Simulation summary

DFT (r2SCAN) run on Sc2TaW5Re in I4mm finished: shear modulus μ = 97 GPa, Young modulus = 243 GPa
DFT (LDA) run on ScHf3Pt4Ge4 in P-43m finished: shear modulus μ = 52 GPa, Young modulus = 140 GPa
DFT (r2SCAN) run on Fe5Pt3 in Cmmm finished: shear modulus μ = 54 GPa, Young modulus = 149 GPa
DFT (r2SCAN) run on Sc3PtIn2 in P-3m1 finished: shear modulus μ = 27 GPa, Young modulus = 73 GPa
DFT (r2SCAN) run on ScZrNbAl3 in R3m finished: shear modulus μ = 73 GPa, Young modulus = 180 GPa
DFT (r2SCAN) run on Cr2B9P13 in P3m1 finished: shear modulus μ = 144 GPa, Young modulus = 329 GPa
DFT (r2SCAN) run on Mg3Be4Te7 in P21 finished: shear modulus μ = 24 GPa, Young modulus = 63 GPa
DFT (r2SCAN) run on Zr2NbC3 in Fddd finished: shear modulus μ = 191 GPa, Young modulus = 461 GPa